Computed values

formula & space group & system & functional & remark & result \\
\hline
bulk crystalline Al$_2$O$_3$ & R-3c & etch reaction 1/2 Al2O3(s) + 3 CH3OH(g) → Al(OCH3)3(g) + 1.5 H2O(g) & RPBE//r2SCAN+rVV10 & only r2SCAN+rVV10 has a lab check's verdict & overall reaction energy per atom removed 1.51 eV \\
Si$_4$O$_5$N$_2$ layer on the (001) surface of silicon & - & Si atom (bonded to 2 O at 1.61 to 1.62 Å, 1 N at 1.83 Å and 1 Si at 2.33 Å; 2.3 Å from the defect's centre; 0.9 Å into the amorphous Si4O5N2 from the interface) at interstitial H (charge +1; 1.7 Å into the amorphous Si4O5N2 from the interface) in a stack & r2SCAN ΔSCF on HSE06 geometries & atoms' shifts narrowly missed their lab check; one small model of the interface; the frozen core made Si's shifts 12% too large in test molecules; includes this model's interface dipole & core-level Si 2p binding-energy shift (relative to the mean line inside the Si without the defect) 3.15 eV \\
the gas-phase reaction SbI3 → SbI2 + I & - & - & a collision-limit estimate on ωB97M-V//PBE0-D3(BJ) & not checked against measurements & log10 of an upper bound on the high-pressure rate constant in s⁻¹ (200 °C) -3.3; log10 of an upper bound on the high-pressure rate constant in s⁻¹ (300 °C) 0.3; log10 of an upper bound on the high-pressure rate constant in s⁻¹ (400 °C) 2.8 \\
cyclo[CH(SiH)CHCHCHCH](ads) → C5H5(ads) + SiH(ads) over Si-terminated NiSi$_2$ (111) & - & - & harmonic transition-state theory on optB88-vdW//rev-vdW-DF2 & the same calculation in rev-vdW-DF2 missed its lab check on barriers & log10 of the forward rate constant in s⁻¹ (200 °C) 9.3; log10 of the forward rate constant in s⁻¹ (300 °C) 10.1; log10 of the forward rate constant in s⁻¹ (400 °C) 10.7; log10 of the backward rate constant in s⁻¹ (300 °C, per site at unit coverages) 9.8 \\